Simulation summary

Ra(OH)Cl (Pnma) / r2SCAN meta-GGA / per-atom electron population of the occupied O(2p) states: 5.3 / oxygen 2p band centre (filled states only, valence band top at zero): -1.36 eV / per-atom electron population of the occupied H(1s) states: 0.3 / hydrogen 1s band centre (filled states only, valence band top at zero): -4.25 eV / per-atom electron population of the occupied Cl(3p) states: 5.8 / chlorine 3p band centre (filled states only, valence band top at zero): -1.35 eV
CaCuP (P-6m2) / r2SCAN meta-GGA / per-atom electron population of the occupied Cu(3d) states: 9.8 / occupied Cu 3d band center relative to the Fermi level: -3.54 eV / per-atom electron population of the occupied P(3p) states: 4.7 / occupied P 3p band center relative to the Fermi level: -3.28 eV
Rb2TlAlAs2 (Ibam) / r2SCAN+rVV10 / per-atom electron population of the occupied Rb(4p) states: 6.0 / rubidium 4p band centre (filled states only, valence band top at zero): -12.53 eV / per-atom electron population of the occupied Tl(6s) states: 1.8 / thallium 6s band centre (filled states only, valence band top at zero): -5.64 eV / per-atom electron population of the occupied Tl(6p) states: 1.4 / per-atom electron population of the occupied Al(3p) states: 1.8
C14H18N4O12Zn (P-1) / r2SCAN+rVV10 / per-atom electron population of the occupied C(2p) states: 2.4 / carbon 2p band centre (filled states only, valence band top at zero): -5.34 eV / per-atom electron population of the occupied O(2p) states: 4.7 / oxygen 2p band centre (filled states only, valence band top at zero): -3.51 eV
BiVSbO6 (C2/c) / r2SCAN+U / per-atom electron population of the occupied Bi(6s) states: 1.8 / bismuth 6s band centre (filled states only, valence band top at zero): -9.22 eV / per-atom electron population of the occupied Bi(6p) states: 1.2 / bismuth 6p band centre (filled states only, valence band top at zero): -5.11 eV / per-atom electron population of the occupied V(3d) states: 2.9 / vanadium 3d band centre (filled states only, valence band top at zero): -3.68 eV
YCu2Al9 (I41/amd) / r2SCAN meta-GGA / per-atom electron population of the occupied Y(4d) states: 2.1 / occupied Y 4d band center relative to the Fermi level: -2.53 eV / per-atom electron population of the occupied Cu(3d) states: 9.7 / occupied Cu 3d band center relative to the Fermi level: -4.39 eV / per-atom electron population of the occupied Al(3p) states: 2.2 / occupied Al 3p band center relative to the Fermi level: -4.40 eV
Co5Ru (Amm2) / r2SCAN meta-GGA / per-atom electron population of the occupied Co(3d) states: 7.7 / occupied Co 3d band center relative to the Fermi level: -2.65 eV / per-atom electron population of the occupied Ru(4d) states: 7.4 / occupied Ru 4d band center relative to the Fermi level: -3.16 eV
TiAgZn (P4/nmm) / r2SCAN meta-GGA / per-atom electron population of the occupied Ti(3d) states: 3.0 / occupied Ti 3d band center relative to the Fermi level: -1.25 eV / per-atom electron population of the occupied Ag(4d) states: 9.9 / occupied Ag 4d band center relative to the Fermi level: -5.02 eV / per-atom electron population of the occupied Zn(3d) states: 10 / occupied Zn 3d band center relative to the Fermi level: -7.50 eV
HgBeS2 (Cm) / r2SCAN meta-GGA / per-atom electron population of the occupied Hg(5d) states: 9.9 / mercury 5d band centre (filled states only, valence band top at zero): -6.63 eV / per-atom electron population of the occupied S(3p) states: 4.8 / sulfur 3p band centre (filled states only, valence band top at zero): -2.99 eV
ZrTiMoPd (F-43m) / r2SCAN meta-GGA / per-atom electron population of the occupied Zr(4d) states: 3.0 / occupied Zr 4d band center relative to the Fermi level: -2.35 eV / per-atom electron population of the occupied Ti(3d) states: 2.7 / occupied Ti 3d band center relative to the Fermi level: -1.70 eV / per-atom electron population of the occupied Mo(4d) states: 5.6 / occupied Mo 4d band center relative to the Fermi level: -1.54 eV
Ni2B (Fm-3m) / r2SCAN meta-GGA / per-atom electron population of the occupied Ni(3d) states: 8.8 / occupied Ni 3d band center relative to the Fermi level: -2.30 eV / per-atom electron population of the occupied B(2p) states: 2.7 / occupied B 2p band center relative to the Fermi level: -4.50 eV
Hf4IrCu3 (Pmmm) / r2SCAN meta-GGA / per-atom electron population of the occupied Hf(5d) states: 3.2 / occupied Hf 5d band center relative to the Fermi level: -2.54 eV / per-atom electron population of the occupied Ir(5d) states: 7.9 / occupied Ir 5d band center relative to the Fermi level: -3.63 eV / per-atom electron population of the occupied Cu(3d) states: 9.6 / occupied Cu 3d band center relative to the Fermi level: -3.47 eV
Rh4InAs3 (Imm2) / r2SCAN meta-GGA / per-atom electron population of the occupied Rh(4d) states: 8.3 / occupied Rh 4d band center relative to the Fermi level: -2.95 eV / per-atom electron population of the occupied In(5s) states: 1.2 / occupied In 5s band center relative to the Fermi level: -6.02 eV / per-atom electron population of the occupied In(5p) states: 1.9 / per-atom electron population of the occupied As(4s) states: 1.6
C2H8Br2N4S2Se (P2_1/c) / r2SCAN+rVV10 / per-atom electron population of the occupied C(2p) states: 1.9 / carbon 2p band centre (filled states only, valence band top at zero): -6.42 eV / per-atom electron population of the occupied H(1s) states: 0.5 / hydrogen 1s band centre (filled states only, valence band top at zero): -8.03 eV / per-atom electron population of the occupied N(2p) states: 4.0 / nitrogen 2p band centre (filled states only, valence band top at zero): -6.04 eV
Mg5Pd4In (P4/mmm) / r2SCAN meta-GGA / per-atom electron population of the occupied Pd(4d) states: 9.7 / occupied Pd 4d band center relative to the Fermi level: -3.28 eV / per-atom electron population of the occupied In(5s) states: 1.4 / occupied In 5s band center relative to the Fermi level: -5.49 eV / per-atom electron population of the occupied In(5p) states: 2.8 / occupied In 5p band center relative to the Fermi level: -2.98 eV
GdReH9 (P6_3/mmc) / r2SCAN meta-GGA / per-atom electron population of the occupied Gd(5d) states: 1.8 / gadolinium 5d band centre (filled states only, valence band top at zero): -5.36 eV / per-atom electron population of the occupied Gd(4f) states: 7.1 / gadolinium 4f band centre (filled states only, valence band top at zero): -6.43 eV / per-atom electron population of the occupied Re(5d) states: 6.1 / rhenium 5d band centre (filled states only, valence band top at zero): -5.49 eV
AgGaO(SeO4) (C2/c) / r2SCAN meta-GGA / per-atom electron population of the occupied Se(4p) states: 1.4 / selenium 4p band centre (filled states only, valence band top at zero): -7.40 eV / per-atom electron population of the occupied O(2p) states: 4.9 / oxygen 2p band centre (filled states only, valence band top at zero): -4.04 eV
Au5InSb2 (P2_1/m) / r2SCAN meta-GGA / per-atom electron population of the occupied Au(5d) states: 9.7 / occupied Au 5d band center relative to the Fermi level: -4.54 eV / per-atom electron population of the occupied In(5s) states: 1.6 / occupied In 5s band center relative to the Fermi level: -4.59 eV / per-atom electron population of the occupied In(5p) states: 1.7 / occupied In 5p band center relative to the Fermi level: -4.03 eV
LaRuAl5 (P4/mmm) / r2SCAN meta-GGA / per-atom electron population of the occupied Al(3p) states: 1.9 / occupied Al 3p band center relative to the Fermi level: -2.90 eV
Ca2Ir7Al12 (P-6) / r2SCAN meta-GGA / per-atom electron population of the occupied Ir(5d) states: 8.3 / occupied Ir 5d band center relative to the Fermi level: -3.00 eV / per-atom electron population of the occupied Al(3p) states: 2.2 / occupied Al 3p band center relative to the Fermi level: -3.98 eV
Cu7PSe6 (Pna2_1) / r2SCAN meta-GGA / per-atom electron population of the occupied Cu(3d) states: 9.8 / copper 3d band centre (filled states only, valence band top at zero): -2.11 eV / per-atom electron population of the occupied P(3p) states: 3.0 / per-atom electron population of the occupied Se(4p) states: 4.7 / selenium 4p band centre (filled states only, valence band top at zero): -4.07 eV
Ti3MoNi (Cmcm) / r2SCAN meta-GGA / per-atom electron population of the occupied Ti(3d) states: 2.9 / occupied Ti 3d band center relative to the Fermi level: -1.53 eV / per-atom electron population of the occupied Mo(4d) states: 5.7 / occupied Mo 4d band center relative to the Fermi level: -1.78 eV / per-atom electron population of the occupied Ni(3d) states: 8.8 / occupied Ni 3d band center relative to the Fermi level: -2.44 eV
LaPt2AlSi (P4/nmm) / r2SCAN meta-GGA / per-atom electron population of the occupied Al(3p) states: 2.2 / occupied Al 3p band center relative to the Fermi level: -3.26 eV / per-atom electron population of the occupied Si(3p) states: 2.8 / occupied Si 3p band center relative to the Fermi level: -4.01 eV
CsAcMo2O7 (P4/mmm) / r2SCAN+U / per-atom electron population of the occupied Cs(5p) states: 5.9 / cesium 5p band centre (filled states only, valence band top at zero): -8.62 eV / per-atom electron population of the occupied Ac(6d) states: 1.0 / actinium 6d band centre (filled states only, valence band top at zero): -4.22 eV / per-atom electron population of the occupied Ac(5f) states: 0.4 / actinium 5f band centre (filled states only, valence band top at zero): -3.76 eV